TS4 of Si-N bond breaking in SiF3-N(SiH3)2 (SiN_x cluster model) by the HF2⁻ anion in water (2 further explicit waters, etchant at 1 mol/L, associative path; at this point: Si-N breaks) was studied in ωB97M-V/SMD//B3LYP-D4, where its Si-N Wiberg bond order (bond to the leaving group) equals 0.04, its intrinsic atomic orbital charge on the central Si equals 2.08 e and its intrinsic atomic orbital charge on the leaving N equals -1.18 e.
Within ωB97M-V/SMD//B3LYP-D4, the first intermediate along the reaction coordinate for breaking the Si-N bond of Si(NH2)2(OH)-NHSiH3 (a cluster representing silicon nitride) with OH⁻ in aqueous medium (4 further explicit waters, etchant at 1 mol/L, associative path; at this point: adduct) is found to have a Si-N Wiberg bond order (bond to the leaving group) of 0.71, an intrinsic atomic orbital charge on the central Si of 1.74 e and an intrinsic atomic orbital charge on the leaving N of -1.18 e.
TS2 of aqueous Si-N scission by H2PO4⁻ (silicon nitride modeled as the cluster Si(NHSiH3)(NH2)2-NHSiH3) (3 further explicit waters, etchant at 1 mol/L, associative path; at this point: H transfer) was studied in ωB97M-V/SMD//B3LYP-D4, where its Si-N Wiberg bond order (bond to the leaving group) equals 0.78, its intrinsic atomic orbital charge on the central Si equals 1.71 e and its intrinsic atomic orbital charge on the leaving N equals -1.17 e.
Within ωB97M-V/SMD//B3LYP-D4, the intermediate of HF-mediated Si-N bond scission in SiF3-N(SiH3)2 (silicon nitride cluster model) in aqueous solution (no further explicit waters, etchant at 1 mol/L, associative path; at this point: adduct) is found to have a Si-N Wiberg bond order (bond to the leaving group) of 0.44, an intrinsic atomic orbital charge on the central Si of 2.06 e and an intrinsic atomic orbital charge on the leaving N of -1.10 e.
Within ωB97M-V/SMD//B3LYP-D4, the third transition state in the aqueous cleavage of the Si-N bond of Si(NH2)(OH)2-N(SiH3)2 (a cluster model of silicon nitride) by HF with H3PO4 (3 further explicit waters, etchant at 1 mol/L, its parts already together, associative path; at this point: Si-N breaks) is found to have a Si-N Wiberg bond order (bond to the leaving group) of 0.20, an intrinsic atomic orbital charge on the central Si of 1.94 e and an intrinsic atomic orbital charge on the leaving N of -1.15 e.
the intermediate in the aqueous cleavage of the Si-N bond of SiF3-NHSiH3 (a cluster model of silicon nitride) by OH⁻ (no further explicit waters, etchant at 1 mol/L, associative path; at this point: adduct) was studied in ωB97M-V/SMD//B3LYP-D4, where its Si-N Wiberg bond order (bond to the leaving group) equals 0.75, its intrinsic atomic orbital charge on the central Si equals 1.95 e, its intrinsic atomic orbital charge on the leaving N equals -1.20 e and its Si-O Wiberg bond order (new bond) equals 0.70.
Within ωB97M-V/SMD//B3LYP-D4, the first transition state (TS1) for breaking the Si-N bond of the Si3N4 model cluster Si(NHSiH3)2(NH2)-NHSiH3 with H2F3⁻(aq) (3 further explicit waters, etchant at 1 mol/L, associative path; at this point: Si-F forms) is found to have a Si-N Wiberg bond order (bond to the leaving group) of 0.74, an intrinsic atomic orbital charge on the central Si of 1.75 e, an intrinsic atomic orbital charge on the leaving N of -1.19 e and a Si-F Wiberg bond order (forming bond) of 0.13.
the first intermediate in the aqueous cleavage of the Si-N bond of Si(NHSiH3)(OH)2-NHSiH3 (a cluster model of silicon nitride) by HF2⁻ with NH4⁺ (3 further explicit waters, etchant at 1 mol/L, its parts already together, associative path; at this point: adduct) was studied in ωB97M-V/SMD//B3LYP-D4, where its Si-N Wiberg bond order (bond to the leaving group) equals 0.69, its intrinsic atomic orbital charge on the central Si equals 1.81 e, its intrinsic atomic orbital charge on the leaving N equals -1.16 e and its Si-F Wiberg bond order (new bond) equals 0.39.
Within ωB97M-V/SMD//B3LYP-D4, the second intermediate (IM2) in the aqueous-phase, NH3-promoted hydrolysis of the Si-N bond of silicon nitride modeled as the cluster Si(NHSiH3)(OH)2-NHSiH3 (3 further explicit waters, etchant at 1 mol/L, associative path; at this point: adduct) is found to have a Si-N Wiberg bond order (bond to the leaving group) of 0.31, an intrinsic atomic orbital charge on the central Si of 1.80 e and an intrinsic atomic orbital charge on the leaving N of -0.94 e.
Within ωB97M-V/SMD//B3LYP-D4, the fourth intermediate in the aqueous cleavage of the Si-N bond of Si(NH2)2F-N(SiH3)2 (a cluster model of silicon nitride) by H2PO4⁻ (3 further explicit waters, etchant at 1 mol/L, associative path; at this point: adduct) is found to have a Si-N Wiberg bond order (bond to the leaving group) of 0.44, an intrinsic atomic orbital charge on the central Si of 1.79 e and an intrinsic atomic orbital charge on the leaving N of -1.09 e.
the second transition state in the aqueous cleavage of the Si-N bond of Si(CH3)2(NH2)-NHSiH3 (a cluster model of SiCN) by HF with H3PO4 (3 further explicit waters, etchant at 1 mol/L, its parts already together, associative path; at this point: H transfer) was studied in ωB97M-V/SMD//B3LYP-D4, where its Si-N Wiberg bond order (bond to the leaving group) equals 0.68, its intrinsic atomic orbital charge on the central Si equals 1.61 e and its intrinsic atomic orbital charge on the leaving N equals -1.08 e.
Within ωB97M-V/SMD//B3LYP-D4, the second transition state in the aqueous cleavage of the Si-N bond of Si(OSiH3)2(NH2)-NHSiH3 (a cluster model of silicon oxynitride) by HF with H3PO4 (3 further explicit waters, etchant at 1 mol/L, its parts already together, associative path; at this point: 2 H transfers) is found to have a Si-N Wiberg bond order (bond to the leaving group) of 0.64, an intrinsic atomic orbital charge on the central Si of 1.83 e and an intrinsic atomic orbital charge on the leaving N of -1.07 e.
the first intermediate in the aqueous cleavage of the Si-N bond of SiF3-NHSi(CH3)3 (a cluster model of SiCN) by acid hydrolysis with H3O⁺ (3 further explicit waters, etchant at 1 mol/L, associative path; at this point: adduct) was studied in ωB97M-V/SMD//B3LYP-D4, where its Si-N Wiberg bond order (bond to the leaving group) equals 0.78, its intrinsic atomic orbital charge on the central Si equals 1.99 e, its intrinsic atomic orbital charge on the leaving N equals -1.16 e and its Si-O Wiberg bond order (new bond) equals 0.36.
Within ωB97M-V/SMD//B3LYP-D4, the first saddle point along the reaction coordinate for Si–N cleavage by OH⁻ in water (SiCN modeled as a Si(OH)3-N(CH3)SiH3 cluster) (3 further explicit waters, etchant at 1 mol/L, associative path; at this point: Si-O forms) is found to have a Si-N Wiberg bond order (bond to the leaving group) of 0.68, an intrinsic atomic orbital charge on the central Si of 1.83 e, an intrinsic atomic orbital charge on the leaving N of -1.03 e and a Si-O Wiberg bond order (forming bond) of 0.23.
the second transition state in the aqueous cleavage of the Si-N bond of Si(OH)F2-NHSiH3 (a cluster model of silicon nitride) by two HF (3 further explicit waters, etchant at 1 mol/L, its parts already together, associative path; at this point: H transfer) was studied in ωB97M-V/SMD//B3LYP-D4, where its Si-N Wiberg bond order (bond to the leaving group) equals 0.61, its intrinsic atomic orbital charge on the central Si equals 1.99 e and its intrinsic atomic orbital charge on the leaving N equals -1.07 e.
Within ωB97M-V/SMD//B3LYP-D4, the first saddle point along the reaction coordinate for Si–N cleavage by OH⁻ in water (SiBN modeled as a SiF3-NHBH2 cluster) (3 further explicit waters, etchant at 1 mol/L, associative path; at this point: Si-O forms and H transfer) is found to have a Si-N Wiberg bond order (bond to the leaving group) of 0.78, an intrinsic atomic orbital charge on the central Si of 2.07 e, an intrinsic atomic orbital charge on the leaving N of -1.02 e and a Si-O Wiberg bond order (forming bond) of 0.08.
the first intermediate in the aqueous cleavage of the Si-N bond of Si(OH)-NH at a corner of the cage Si4(NH)6, whose other corners bear H (a cluster model of silicon nitride) by H3PO4 (3 further explicit waters, etchant at 1 mol/L, associative path; at this point: adduct) was studied in ωB97M-V/SMD//B3LYP-D4, where its Si-N Wiberg bond order (bond to the leaving group) equals 0.33, its intrinsic atomic orbital charge on the central Si equals 1.76 e and its intrinsic atomic orbital charge on the leaving N equals -0.96 e.
IM2 in aqueous HF2⁻/NH4⁺ cleavage of the Si–N bond of the SiCN model cluster Si(CH3)2(NH2)–NHSiH3 (3 further explicit waters, etchant at 1 mol/L, its parts already together, associative path; at this point: adduct) was studied in ωB97M-V/SMD//B3LYP-D4, where its Si-N Wiberg bond order (bond to the leaving group) equals 0.59, its intrinsic atomic orbital charge on the central Si equals 1.64 e, its intrinsic atomic orbital charge on the leaving N equals -0.95 e and its Si-F Wiberg bond order (new bond) equals 0.47.
Within ωB97M-V/SMD//B3LYP-D4, the second intermediate species in Si–N bond rupture through attack of H2PO4⁻ on Si(NHSiH3)2(NH2)-NHSiH3 (a molecular model of silicon nitride) in aqueous medium (3 further explicit waters, etchant at 1 mol/L, associative path; at this point: adduct) is found to have a Si-N Wiberg bond order (bond to the leaving group) of 0.41, an intrinsic atomic orbital charge on the central Si of 1.73 e, an intrinsic atomic orbital charge on the leaving N of -0.94 e and a Si-O Wiberg bond order (new bond) of 0.70.
the second transition state (TS2) of neutral aqueous hydrolysis of the Si–N bond in the Si3N4 cluster model Si(NH2)3–NH2 (no further explicit waters, etchant at 1 mol/L, associative path; at this point: Si-N breaks) was studied in ωB97M-V/SMD//B3LYP-D4, where its Si-N Wiberg bond order (bond to the leaving group) equals 0.13, its intrinsic atomic orbital charge on the central Si equals 1.77 e and its intrinsic atomic orbital charge on the leaving N equals -0.83 e.